DFT results

[HSE06] Ba2GaVO6 (space group Fm-3m): theoretical Eg^dir = 2.906 eV
[WC] t-HfO2, -2.4% (001) biaxial strain: theoretical Eg^dir = 4.812 eV [experiment: unstrained HfO2 (phase not stated): smallest direct gap = 5.9 eV]
[r2SCAN] Ca3SnSe4 (space group P4/mmm), under biaxial strain of -2.4% in the (001) plane, other dimensions fixed: theoretical Eg^dir = 0.359 eV
[HSE06] γ-Si3N4, under uniaxial strain of +1.5% in the [111] direction: theoretical Eg^dir = 4.666 eV [experiment: unstrained Si3N4 (c (cubic), Fd-3m): band gap = 4.8 eV]
[HSE06] CsRbSr2P2 (space group P4mm): theoretical Eg^dir = 1.917 eV
[GLLB-SC] SrAsH (space group R3m), on the lattice of SrPH: theoretical Eg^dir = 2.518 eV
[LDA] Mg2V2O7 (space group P-1), +1.6% strain along [100], no Poisson relaxation: theoretical Eg^dir = 2.728 eV
[HSE06] KBrCl2 (space group P63/mmc), in the unit cell of RbBrCl2: theoretical Eg^dir = 3.756 eV
[HSE06+D3] ZrS2 (space group P63mc), under uniaxial strain of +1% in the [11-20] direction: theoretical Eg^dir = 2.498 eV, total energy per atom referenced to zero strain = 0.854 meV per atom, uniaxial stress (tension positive) = 1.261 GPa
[HSE06] SiC (space group Imm2), at 2 GPa: theoretical Eg^dir = 2.476 eV [experiment: SiC (3C, F-43m) at ambient pressure: smallest direct gap = 6.0 eV (298 K)]
[r2SCAN+D3(BJ)] AsCl2Br (space group P1), at a pressure of 2 GPa: theoretical Eg^dir = 2.407 eV
[M06-2X] Ga4P2AsSb (space group P3m1): theoretical Eg^dir = 2.770 eV
[HISS] TiMoSSe3 (space group P3m1), +1.6% biaxial strain in the (0001) plane, other dimensions held (remark: doubtful): theoretical Eg^dir = 1.337 eV
[r2SCANh] Ga3AlBP5 (space group R3m): theoretical Eg^dir = 1.576 eV
[LDA] Si2CN4 (space group Aea2), [001]–[100] shear strain: +0.75%: theoretical Eg^dir = 4.269 eV
[HSE06] ordered LiNbSe1.5S0.5 (space group P3m1): theoretical Eg^dir = 1.498 eV
[HISS] Na2SbO3F (space group I4mm): theoretical Eg^dir = 4.850 eV
[DD-r2SCANH] ordered LiSe0.75S0.25 (space group P3m1), [0001]–[11-20] shear strain: +3.6%: theoretical Eg^dir = 1.760 eV
[TPSSh] ordered Rb0.5K0.5AuSe0.5S0.5 (space group Amm2), +1% (001) biaxial strain: theoretical Eg^dir = 2.915 eV
[HSE06] ordered ZnSe0.5Te0.5 (space group P3m1), at a pressure of 1 GPa: theoretical Eg^dir = 1.487 eV [experiment: ZnSe0.5Te0.5 (alloy, F-43m) at ambient pressure: band gap = 2.3 eV]
[r2SCAN] Pb2Zn2Se3Te (space group Pm): theoretical Eg^dir = 1.442 eV
[HSE06+D3(BJ)] HfPt2S3Se3 (space group Cm): theoretical Eg^dir = 1.501 eV, hole effective mass (harmonic mean over directions) = 0.521 m_0
[r2SCAN+D4] AlPS4 (space group I-4), -1% (001) biaxial strain: theoretical Eg^dir = 3.044 eV
[r2SCAN] Li2AlGaI8 (space group C2), +1.5% uniaxial strain along [001], other dimensions held: theoretical Eg^dir = 3.166 eV